DFT-r2SCAN predicts that an O atom (bonded to 2 Ga and 1 Zn; 3.37 Å from the defect) at interstitial H (charge -1; as H on metal; nearest metals Ga at 1.5 Å, Zn at 2.3 Å, Ga at 3.1 Å, Ga at 3.2 Å and Ga at 3.2 Å) in amorphous mixed oxide of indium, gallium and zinc in the atomic proportions 1:2:1 (remark: such values missed their lab check; a learned potential made the glass; usually not the lowest form at this charge) has a nuclear quadrupole coupling constant C_Q of ¹⁷O of -3.48 MHz and a η (EFG) of 0.89. DFT-r2SCAN gives an O atom (bonded to 3 In and 1 Ga; 3.09 Å from the defect) at an O vacancy (charge 0; the missing O was bonded to 2 In and 2 Ga; nearest metals Ga at 1.7 Å, In at 2.3 Å, Ga at 2.4 Å, In at 2.5 Å and Ga at 3.5 Å) in amorphous InGaO_x (In/Ga = 3/1) (remark: such values missed their lab check; a learned potential made the glass; the structure isn't a minimum in HSE06; it may ionize in a larger cell) a nuclear quadrupole coupling constant C_Q of ¹⁷O of 2.98 MHz and a η (EFG) of 0.83. HSE06 on r²SCAN geometries predicts that an O atom (bonded to 2 In and 2 Zn; 3.09 Å from the defect) at interstitial H (charge -1; as H on metal; nearest metals Zn at 1.5 Å, Zn at 1.8 Å, Zn at 1.9 Å, Zn at 2.9 Å and Zn at 3.4 Å) in amorphous mixed oxide of indium, gallium and zinc in the atomic proportions 2:1:3 (remark: such values missed their lab check; a learned potential made the glass; usually not the lowest form at this charge; includes a lasting rearrangement of the glass) has a nuclear quadrupole coupling constant C_Q of ¹⁷O of -1.41 MHz. HSE06 on r²SCAN geometries gives an O atom (bonded to 2 In, 1 Ga and 1 Zn; 2.72 Å from the defect) at an O vacancy holding one H (charge -1; as H on metal; the missing O was bonded to 3 In and 1 Zn; nearest metals In at 1.7 Å, Zn at 1.7 Å, In at 2.1 Å, In at 2.5 Å and Ga at 3.6 Å) in amorphous InGaZnO4 (remark: such values missed their lab check; a learned potential made the glass; it may ionize in a larger cell; metals trap two of the electrons, and in HSE06 such forms are almost never as stable as charge +1; the sign means little, as η is near 1) a nuclear quadrupole coupling constant C_Q of ¹⁷O of 2.65 MHz. DFT-r2SCAN gives an O atom (bonded to 1 In and 2 Ga; 3.31 Å from the defect) at an O vacancy (charge +2; the missing O was bonded to 2 In and 1 Ga; nearest metals In at 2.3 Å, In at 2.4 Å, Ga at 3.3 Å, In at 3.4 Å and In at 3.6 Å) in amorphous In-Ga oxide (In:Ga = 1:1) (remark: such values missed their lab check; a learned potential made the glass) a nuclear quadrupole coupling constant C_Q of ¹⁷O of 6.27 MHz and a η (EFG) of 0.62. r²SCAN with semicore states predicts that an O atom (bonded to 2 Ga and 2 Zn at 1.86 to 2.40 Å) in amorphous GaZnO_x (Ga/Zn = 1/2) (non-defective cell, melt-quench realization 3) (remark: such values missed their lab check; a learned potential made the glass) has a nuclear quadrupole coupling constant C_Q of ¹⁷O of 3.43 MHz. DFT-r2SCAN predicts that an O atom (bonded to 3 Ga; 3.82 Å from the defect) (the higher in coupling of 2 such) at an O vacancy holding two H (charge 0; as two H on metals; the missing O was bonded to 2 Ga and 1 Zn; nearest metals Ga at 1.8 Å, Ga at 2.4 Å, Zn at 2.6 Å, Ga at 3.0 Å and Ga at 3.6 Å) in amorphous mixed oxide of indium, gallium and zinc in the atomic proportions 1:4:1 (remark: such values missed their lab check; a learned potential made the glass; includes a lasting rearrangement of the glass) has a nuclear quadrupole coupling constant C_Q of ¹⁷O of 5.70 MHz and a η (EFG) of 0.04. LAK on r²SCAN geometries gives an O atom (bonded to 3 Ga; 3.52 Å from the defect) at interstitial H (charge -1; as a hydroxyl; nearest metals Ga at 2.5 Å, Zn at 2.6 Å, Ga at 2.7 Å, Zn at 2.8 Å and Ga at 3.0 Å) in amorphous GaZnO_x (Ga/Zn = 5/1) (remark: such values missed their lab check; a learned potential made the glass; metals trap two of the electrons) a nuclear quadrupole coupling constant C_Q of ¹⁷O of 5.55 MHz. LAK on r²SCAN geometries gives an O atom (neighbours Ga at 1.90 Å (which has 4 O), Zn at 1.97 Å (4 O), Zn at 1.98 Å (4 O), Zn at 2.06 Å (3 O); 2.71 Å from the defect) at an O vacancy holding one H (charge +1; as H on metal; the missing O was bonded to 4 Zn; nearest metals Zn at 2.0 Å, Zn at 2.0 Å, Zn at 2.9 Å, Zn at 2.9 Å and Zn at 3.3 Å) in amorphous mixed oxide of indium, gallium and zinc in the atomic proportions 1:3:6 (remark: such values missed their lab check; a learned potential made the glass) a nuclear quadrupole coupling constant C_Q of ¹⁷O of -2.64 MHz and a η (EFG) of 0.71. DFT-r2SCAN gives an O atom (bonded to 2 In and 1 Ga; 2.59 Å from the defect) at interstitial H (charge -1; as H on metal; nearest metals In at 1.9 Å, In at 2.1 Å, Ga at 2.3 Å, Ga at 2.6 Å and In at 2.8 Å) in amorphous mixed oxide of indium, gallium and zinc in the atomic proportions 10:1:1 (remark: such values missed their lab check; a learned potential made the glass; usually not the lowest form at this charge) a nuclear quadrupole coupling constant C_Q of ¹⁷O of 4.63 MHz and a η (EFG) of 0.09. LAK on r²SCAN geometries gives an O atom (bonded to 4 In; 3.23 Å from the defect) at interstitial H (charge -1; as a hydroxyl; nearest metals In at 2.5 Å, In at 2.7 Å, In at 2.8 Å, In at 3.2 Å and In at 3.3 Å) in amorphous mixed oxide of indium, gallium and zinc in the atomic proportions 4:1:1 (remark: such values missed their lab check; a learned potential made the glass; metals trap two of the electrons, and in HSE06 such forms are almost never as stable as charge +1; includes a lasting rearrangement of the glass) a nuclear quadrupole coupling constant C_Q of ¹⁷O of -2.97 MHz. HSE06 on r²SCAN geometries predicts that an O atom (neighbours In at 2.04 Å (which has 4 O), In at 2.12 Å (5 O), In at 2.15 Å (5 O); 2.58 Å from the defect) at an O vacancy (charge +2; the missing O was bonded to 3 In; nearest metals In at 2.4 Å, In at 2.5 Å, In at 3.0 Å, Zn at 3.1 Å and In at 3.2 Å) in amorphous In-Ga-Zn oxide (In:Ga:Zn = 3:1:1) (remark: such values missed their lab check; a learned potential made the glass) has a nuclear quadrupole coupling constant C_Q of ¹⁷O of 5.78 MHz and a η (EFG) of 0.10.